| Formula | Space group | Case | Method | Remark | Result |
|---|---|---|---|---|---|
| lithium sodium tantalum sulfide Li2NaTaS4 | P-42m, No. 111 | +1.5% biaxial strain in the (001) plane | PBEsol | - | static k value 4 |
| NiAl5 | P-3m1 | - | r²SCAN | - | frequency of the lowest Γ-point optical mode (negative values denote imaginary frequencies) 87.50 cm^-1 |
| Al5As3Sb2 | R3m, No. 160 | - | PBEsol | without LO-TO splitting | ω_max(Γ) 371 cm^-1 |
| potassium cadmium thorium telluride K2CdThTe4 | P2/m, No. 10 | - | r²SCAN | - | ΔH_f -1.2 eV atom⁻¹ |
| F | Fmmm | at 2 GPa | r2SCAN+D3(BJ) | doubtful | lattice parameter a 2.945 Å; length of lattice vector b 4.903 Å; c-axis lattice parameter 6.847 Å; average nearest-neighbor distance 1.399 Å |
| CSiTi2 | P4/mmm, No. 123 | +1% uniaxial strain along [100], other dimensions held | LDA | without LO-TO splitting | ω_max(Γ) 561 cm^-1 |
| cesium barium bromide CsBaBr3 | I4/mcm, No. 140 | - | PBEsol | - | conduction-band effective mass 0.38 m₀ |
| HgGaSeI | P3m1 | - | r2SCAN+D3(BJ) | - | highest Gamma-point phonon wavenumber of the calculated cell 265.5 cm^-1 |
| TaCrC | P3m1 | - | r²SCAN | without LO-TO splitting | ω_max(Γ) 658 cm^-1 |
| strontium titanium nitride SrTi2N3 | Immm, No. 71 | - | MACE-MPA-0 (machine-learned potential) | - | ΔH_f -1.5 eV atom⁻¹ |
| TiTaMoAl | F-43m | - | PBEsol+DMFT | - | calculated energy band gap 0.0 eV |
| half-Heusler LuNiBi | F-43m | - | PBEsol | - | G_VRH 56.45 GPa; E_Hill 141.3 GPa; elastic tensor component C11 185.3 GPa; elastic tensor component C12 49.69 GPa; elastic tensor component C44 49.93 GPa; Poisson's ratio from the Hill-averaged bulk and shear moduli 0.252 |